Compound  Space group  Case  Method  Remark  Result
SiH₂Cl₂ adsorbate on the Co/Si-terminated CoSi(100) facet  -  -  r²SCAN+rVV10//rev-vdW-DF2  the same calculation in rev-vdW-DF2 missed its lab check; some starts fell apart, so it may be short-lived; the slab's lower magnetic state isn't used  surface binding energy of the adsorbate, E_b (negative if bound) -1.88 eV; E_form (ref. HCl(g), SiH₄(g), H₂(g)) -3.54 eV
aluminum–rhenium neutral-atom pair in isolation  -  lowest state found, positive when the dipole vector (− to +) points toward Re  scalar-relativistic r²SCAN  -  dipole moment at a separation of 0.6 Å 3.91 D; dipole moment at a separation of 0.7 Å 3.01 D; dipole moment at a separation of 0.8 Å 1.83 D; dipole moment at a separation of 0.9 Å 0.77 D; dipole moment at a separation of 1 Å 0.34 D; dipole moment at a separation of 1.1 Å 0.34 D
hydroxylated monoclinic ZrO₂ (-111) facet with 4.5 μ-OH groups per nm²  -  Cl atom (bonded to Hf; one of 2 alike) of intact adsorbed HfCl4, θ = 0.75 nm⁻²  HSE06 ΔSCF on r²SCAN+rVV10 geometries  its lab check passed, but had no case like this; a bond of the surface opens  Cl 2p3/2 binding energy (referenced to the vacuum level of the adsorbate-free surface, calibrated to one measured line) 203.05 eV
the reaction SiCl3N(C(CH3)(NCH3))(CH3)* → SiCl2N(C(CH3)(NCH3))(CH3)* + Cl* on Si-terminated CoSi2(111)  -  -  r²SCAN+rVV10//rev-vdW-DF2  the same calculation in rev-vdW-DF2 missed its lab check; a lower, chelated state may have been missed; the saddle is mainly another motion than the bond's breaking  activation energy (E_a) relative to the adsorbed reactant state 0.98 eV
L21 ScPd₂Ga  -  structure optimized with r2SCAN  r²SCAN + Boltzmann transport with a constant mean free path  this method missed its lab check; the lattice has imaginary phonons at 295 K in one or more functionals  apparent charge-carrier density from the modulus of the mean Hall constant at 295 K 6.01 ×10²² cm⁻³; carrier Hall mobility normalised to a mean free path of 1 nm at 295 K 1.09 cm2/V·s
silicon (100) surface, 2×1 dimer reconstruction, with one hydrogen atom on each dimer atom  -  reaction Si-H* + MoCl5 → Si-MoCl4* + HCl, lateral cell area: 1.18 nm²  r²SCAN+rVV10  this method missed its lab check on barriers  E_a from the adsorbed state 0.76 eV; transition-state energy referenced to the reactants at infinite separation 0.02 eV
the gas-phase reaction BMeCl2 → BMeCl + Cl  -  -  a collision-limit estimate on CCSD(T)//PBE0-D3(BJ)  not checked against measurements  log10 of an upper bound on the high-pressure rate constant in s⁻¹ at 200 °C -37.8; log10 of an upper bound on the high-pressure rate constant in s⁻¹ at 300 °C -28.1; log10 of an upper bound on the high-pressure rate constant in s⁻¹ at 400 °C -21.3
initially bare Si0.5Ge0.5(100), with buckled dimers (p(2×2)), after adsorbing 1.6 Br per nm²  -  lateral cell area of 1.23 nm²  r²SCAN+rVV10  one random arrangement of the alloy  ⟨q_Bader⟩ before modification, surface Si sites taking up 1 added Br -0.06 e; average Bader charge on surface Si atoms with 1 added Br, after surface modification 0.62 e; bond distance before modification, averaged over the intact back bonds to the Ge and Si neighbors of surface Si that goes on to bind 1 added Br 2.379 Å; bond distance averaged over the intact back bonds from surface Si carrying 1 added Br to its Ge and Si neighbors, after modification 2.413 Å
third transition state in the aqueous cleavage of the Zr-O bond of Zr(OH)3-OSi(OH)3 (a cluster model of a silicate of Zr) by H3PO4  -  3 further explicit waters, etchant at 1 mol/L, a path on which the metal first binds the new group; at this point: Zr-O breaks  ωB97M-V/SMD//B3LYP-D4  -  Wiberg bond index of the Zr–O bond to the leaving group 0.06; q_IAO(central Zr) 1.78 e; IAO charge q(O) of the leaving atom -0.91 e
amorphous In-Zn oxide (In:Zn = 1:1)  -  O atom (neighbours In at 2.07 Å (which has 5 O), Zn at 2.12 Å (4 O), In at 2.21 Å (6 O), In at 2.55 Å (5 O); 2.93 Å from the defect) at an O vacancy (charge +2; the missing O was bonded to 3 In; nearest metals In at 1.9 Å, In at 2.1 Å, In at 2.6 Å, Zn at 2.9 Å and Zn at 3.3 Å)  HSE06 ΔSCF on r²SCAN geometries  not checked against measurements; a learned potential made the glass; without the cell's charged background, about 0.2 eV higher per unit of positive charge  O 1s core-level shift (CLS) from the mean O binding energy in the pristine film 0.12 eV
amorphous In-Ga-Zn oxide (In:Ga:Zn = 1:1:2)  -  O atom (neighbours Zn at 1.88 Å (which has 3 O), Zn at 1.90 Å (4 O), In at 2.07 Å (5 O); H at 2.27 Å; 2.27 Å from the defect) at an O vacancy holding two H (charge +1; as two H on metals; the missing O was bonded to 1 In and 3 Zn; nearest metals Zn at 1.8 Å, Zn at 2.1 Å, In at 2.1 Å, Zn at 2.6 Å and Zn at 3.5 Å)  LAK on r²SCAN geometries  a learned potential made the glass; this form is never the stable one in HSE06  integrated s spin density within the atom's PAW sphere 0.002 electrons; p contribution to the atom's net spin in its projector augmented-wave (PAW) sphere 0.092 electrons
bare HfO₂(-111) slab of the monoclinic polymorph  -  reaction SiMe2(NMe2)2 → SiMe2(NMe2)* + NMe2* (dissociative adsorption), 1.31 nm² slab cell  HSE06-D3(BJ)//r²SCAN+rVV10  not checked against measurements  adsorption energy of the reactant before it reacts (negative values mean binding) -2.05 eV; reaction energy from separated reactants to product -2.10 eV; energy of the product at the best site found, relative to the separated reactants -2.75 eV
vapor-phase ligand metathesis of AlF₃ with SiH₂I₂ giving AlF₂I and SiH₂FI  -  -  ωB97X-D3(BJ)  -  ΔS_rxn at 298 K and 1 bar 17.1 J/(mol K); ΔZPE of reaction 1.0 kJ/mol
Ge(111), with one H on each top Ge atom  -  etch step (*Ge)3GeH + CF2(g) → (*Ge)2GeH-CF2-*Ge (CF2 inserting into the Ge-Ge back bond), 1.25 nm² cell  r²SCAN+rVV10  its k-points omit Γ, so the gap may be too wide  vacuum-referenced highest occupied eigenvalue of the slab prior to the step -4.69 eV; E_LUMO − E_vac of the slab before reaction -3.21 eV
gaseous GaH(PH3)  -  name: hydrido(phosphine)gallium  r²SCAN-D4//ωB97X-D3(BJ)  not checked against measurements  first vertical ionization energy 7.65 eV; adiabatic ionisation potential (AIP) 7.19 eV; E(neutral) − E(anion) with both at the neutral equilibrium geometry 0.25 eV; EA (adiabatic) 0.42 eV; anion VDE 0.48 eV
stack of SiO2 on Si0.5Ge0.5(001) strained to Si  -  at interface 2  hybrid DFT (HSE06)  one small model of the interface; the alloy is an ordered stand-in; this method missed its lab check  height of the Si₀.₅Ge₀.₅ valence band maximum above that of amorphous SiO₂ 4.67 eV; ΔE_C = E_C(a-SiO₂) − E_C(Si₀.₅Ge₀.₅) 2.06 eV
clean Cu(111)  -  ordered monolayer of the alcohol C8H18O (R-OH → RO* + ½ H2, R = octyl), molecules packed at 5.21 per nm², 2 to a cell  r²SCAN+rVV10 on rev-vdW-DF2 geometries  this kind of calculation missed its lab check; such changes were mostly too negative  Φ_coated − Φ_uncoated -1.54 eV
amorphous In-Ga-Zn oxide (In:Ga:Zn = 4:2:3)  -  Zn atom (neighbours O at 1.91, 1.96, 1.99 and 2.02 Å; nearest metal Zn at 3.07 Å; 2.67 Å from the defect) at interstitial H (charge +1; as a hydroxyl; nearest metals Zn at 2.5 Å, Zn at 2.7 Å, Zn at 2.8 Å, In at 2.9 Å and Ga at 3.6 Å)  DFT (r2SCAN)  such values missed their lab check; a learned potential made the glass  ⁶⁷Zn quadrupole coupling constant (C_Q) 27.3 MHz; η_Q 0.29
TiN (100), bare  -  reaction MoO2Cl2 → MoO2Cl* + Cl* at a full inhibitor layer of butanal (bound by butanal → C4H7O* + ½ H2; 5.6 per nm²), at a gas pressure of 10 Pa, in a 1.78 nm² simulation cell  transition-state theory on r²SCAN+rVV10  not checked against measurements; from a constrained structure, not a true saddle; the product can fall back, so it assumes a further step that takes 1 s; the top may be a constrained point on the way into the layer; with estimated vibrations  common logarithm of the net per-site reaction rate in s⁻¹ at 250 °C, competition from other reactions ignored -5.4; common logarithm of the net per-site reaction rate in s⁻¹ at 400 °C, competition from other reactions ignored -7.4; common logarithm of the net per-site reaction rate in s⁻¹ at 550 °C, competition from other reactions ignored -8.6
clean Co(0001)  -  reaction [C5H14NSi]* + CoCp2 → C5H5* + [C5H14NSi]Co(C5H5)* (CoCp2 = bis(cyclopentadienyl)cobalt) at a full inhibitor layer of (dimethylamino)trimethylsilane (bound by SiMe3(NMe2) → SiC5H14N* + ½ H2; 2.0 per nm²), less one molecule per cell,, lateral cell area: 1.47 nm²  rev-vdW-DF2//r²SCAN+rVV10  not checked against measurements; from a constrained structure, not a true saddle  transition-state energy referenced to the reactants at infinite separation 1.83 eV; E_a from the adsorbed state 2.97 eV
β-phase Si₃N₄(0001) covered by 6.0 OH and 6.0 NH per nm²  -  HfCl4 adsorbed on a full inhibitor layer of (dimethylamino)trimethylsilane (bound by SiMe3(NMe2) + H* → SiC3H9* + C2H7N; 2.0 per nm²), less one molecule per cell,, lateral cell area: 1.50 nm²  transition-state theory on r²SCAN+rVV10  not checked against measurements; the slab has a lower form; with estimated vibrations  activation energy for molecular desorption from the Arrhenius equation at 250 °C 1.80 eV; log10 A (s⁻¹), molecular desorption, 250 °C 18.0; log10 of the rate constant for non-dissociative desorption in s⁻¹ at 150 °C -3.4; log10 of the rate constant for non-dissociative desorption in s⁻¹ at 250 °C 0.7; log10 of the rate constant for non-dissociative desorption in s⁻¹ at 350 °C 3.5
GeCl₃⁻ + SiH₃O dissociation channel of gas-phase GeCl₃(OSiH₃)⁻  -  -  ωB97M-V//ωB97X-D3(BJ)  not checked against measurements  dissociation energy at 0 K 2.21 eV
WF₆ on hydroxylated α-Al₂O₃(0001) with 15.3 bridging OH per nm²  -  intact molecule, surface coverage 0.73 nm^-2  RPBE-D3//r²SCAN+rVV10  not checked against measurements; a bond of the surface opens  adsorption energy, negative when adsorption is favourable -0.45 eV
calcium–iodine neutral-atom pair in isolation  -  lowest electronic state found, relative to the separated-atom limit  scalar-relativistic PBE0  not checked against measurements  interaction potential at an internuclear distance of 2 Å 2.819 eV; interaction potential at an internuclear distance of 2.2 Å -0.649 eV; interaction potential at an internuclear distance of 2.4 Å -2.360 eV
amorphous TiO2 with 4.1 OH per nm²  -  bis(2,4-dimethylpentadienyl)ruthenium adsorbed, 1.46 nm² cell  r²SCAN+rVV10  not checked against measurements; one patch of a glass that a learned potential made  molecular adsorption energy (negative if bound) -1.30 eV
amorphous form of In₂O₃  -  O atom (of a hydroxyl; neighbours In at 2.16 Å (which has 5 O), In at 2.33 Å (5 O), In at 2.34 Å (6 O); H at 0.967 Å; 0.97 Å from the defect) at interstitial H (charge +1; as a hydroxyl; nearest metals In at 2.7 Å, In at 2.7 Å, In at 2.7 Å, In at 2.8 Å and In at 2.9 Å)  DFT (r2SCAN)  not checked against measurements; a learned potential made the glass; without the cell's charged background, about 0.2 eV higher per unit of positive charge; with the core hole its sign may differ  ΔE_B(O 1s, initial state) with respect to the pristine-film O average 0.70 eV; O 1s binding energy shift in the initial-state approximation, relative to the same atom without the defect 1.63 eV
Cl substituting for Ti at the coincidence interface of C54 TiSi2(001) with bcc Ta(110)  -  one solute per 1.18 nm² of interface, 6:15 commensurate surface cells, twist angle 10.7°, in-plane strains of 1.6% and 0.2% in Ta, axes chosen so that a < b < c  DFT (r2SCAN)  not checked against measurements; an idealized interface, with no sites tried inside the Ta; the conductor would break within itself first  free-surface segregation energy from a substitutional site in bulk TiSi₂ (negative if bound), solute on the TiSi₂ fracture surface -6.27 eV
wurtzite GaN  P63mc  B on Ga's site next to a vacancy of Ga, net spin 3 μB at charge 0 and 2 μB at charge -1, in a metastable form at charge -1  DFT (r2SCAN)  the spin is unsure; such values missed their lab check  reorganisation energy λ for q = 0, starting at the q = -1 equilibrium geometry 0.37 eV; S_HR in charge state 0, from the geometry of charge state -1 9.2; ħω_eff, charge state q = 0, along the 0/-1 configuration coordinate 30 meV; reorganisation energy λ for q = -1, starting at the q = 0 equilibrium geometry 0.34 eV; S_HR in charge state -1, from the geometry of charge state 0 7.2; ħω_eff, charge state q = -1, along the 0/-1 configuration coordinate 35 meV
tetragonal P4mm KNbO₃(001) ferroelectric capacitor with Al(001) electrodes under short-circuit boundary conditions  -  16 cation planes thick, ending in NbO2 below and KO above, fcc Al strained to fit the film, abrupt single-domain model, polarized toward the top interface  RPBE on r²SCAN+rVV10 geometries  not checked against measurements; an electrode reconstructed; sensitive to the k-mesh; carriers spilled into the film in r2SCAN+rVV10, so barriers and fields reflect a pinned band edge, not the interface  out-of-plane electric field E_z inside the film (negative if antiparallel to P) 0.3 MV/cm
gas-phase dissociative ionization e⁻ + Ir(CO)(CNMe) → Ir(CNMe)⁺ + CO + 2 e⁻  -  CNMe: methyl isocyanide  r²SCAN-D4//ωB97X-D3(BJ)  not checked against measurements  thermochemical onset at 0 K 10.01 eV
amorphous SiO₂ film surface with an areal OH density of 4.1/nm²  -  inhibitor layer of benzoic acid (bound by PhCOOH + OH* → C7H5O2* + H2O), inhibitor coverage 0.7 nm⁻² (molecules), 1.45 nm² cell  r²SCAN+rVV10  one patch of a glass that a learned potential made; the slab has a lower form  vacuum-aligned highest occupied level of the slab -7.24 eV; slab CBM position on the absolute (vacuum) energy scale -3.14 eV
OH-terminated disordered RuO₂ layer on Ru(0001) at 3.8 OH/nm², modelling native ruthenium oxide  -  reaction SiMe3(NMe2) → C5H14NSi* + H* (by C-H scission; SiMe3(NMe2) = (dimethylamino)trimethylsilane), at a gas pressure of 10 Pa, in a 1.57 nm² simulation cell  transition-state theory on r²SCAN+rVV10  this method missed its lab check on sticking probabilities; a by-product's leaving isn't counted; includes a change of the surface's moments; includes a rearrangement of the surface; one patch of a glass that a learned potential made; with estimated vibrations  common logarithm of the net per-site reaction rate in s⁻¹ at 150 °C, competition from other reactions ignored -1.0; common logarithm of the net per-site reaction rate in s⁻¹ at 250 °C, competition from other reactions ignored 0.6; common logarithm of the net per-site reaction rate in s⁻¹ at 350 °C, competition from other reactions ignored 0.4; common logarithm of the net per-site reaction rate in s⁻¹ at 450 °C, competition from other reactions ignored 0.3